{"formula": "monoclinic Nb₃Pt₄Si₄V", "sg": "Pm", "xc": "MS0", "density of states within about 0.4 eV of the Fermi energy [states/eV per atom]": 0.504, "spin polarization around the Fermi energy [%]": 5.81, "highest spin magnetic moment among all atomic sites [Bohr magnetons]": 1.815}
{"formula": "triclinic Hf₂Rh₃RuZr₂", "sg": "P1", "xc": "GGA-PBEsol", "density of states within about 0.4 eV of the Fermi energy [states/eV per atom]": 0.501, "E − E(Amm2 order, 40% unlike pairs) [meV per atom]": 26.32}
{"formula": "orthorhombic O₈VW₃", "sg": "Immm", "xc": "r²SCAN", "density of states within about 0.4 eV of the Fermi energy [states/eV per atom]": 0.333, "spin polarization around the Fermi energy [%]": -17.97, "highest spin magnetic moment among all atomic sites [Bohr magnetons]": 1.560}
{"formula": "trigonal SSe₇Sn₃Ta", "sg": "P3m1", "xc": "r2SCAN+D3(BJ)", "density of states within about 0.4 eV of the Fermi energy [states/eV per atom]": 0.207}